DFT results

| Crystal | Space group | Case | expt. | Functional | Remark | Result |
|---|---|---|---|---|---|---|
| diamond cubic Si | Fd-3m | interstitial Ta, net spin 3 μB at charge +2 and 2 μB at charge +1 | Si (Fd-3m): defect level above the valence band 0.19 eV (single crystal, for Ta, double donor, interstitial Ta, DLTS), defect level above the valence band 0.24 eV (for Ta, double donor, interstitial) | DD-r²SCAN | the spin is unsure | double donor level (2+/1+) above Ev 0.24 eV; double donor level (2+/1+) below Ec 0.91 eV |
| 4H-silicon carbide | - | Mo interstitial (Mo_i), μ_tot(q = +2) = 2 μB, μ_tot(q = +1) = 1 μB | - | HISS | the spin is unsure; this method missed its lab check | double donor level (2+/1+) above Ev 1.18 eV; double donor level (2+/1+) below Ec 2.50 eV |
| aluminum antimonide (AlSb) | - | Ta-for-Al substitution (TaAl) | - | G0W0 from r²SCAN + r²SCAN+rVV10 relaxation energies | spin-orbit coupling matters here, and is left out; less sure for a partly filled d or f shell; a charge may not be stable; not converged with the cell's size; not checked against measurements | double donor level (2+/1+) above Ev 0.23 eV |
| Te-site vacancy in a freestanding trigonal-prismatic (2H) MoTe2 monolayer | - | - | - | dielectric-dependent range-separated hybrid r²SCAN | such values missed their lab check | donor level (1+/0) above Ev -0.06 eV; donor level (1+/0) below Ec 1.97 eV; vacuum-referenced (+1/0) charge transition level -5.46 eV; acceptor level (0/1−) above Ev 1.32 eV; acceptor level (0/1−) below Ec 0.58 eV; vacuum-referenced (0/-1) charge transition level -4.08 eV |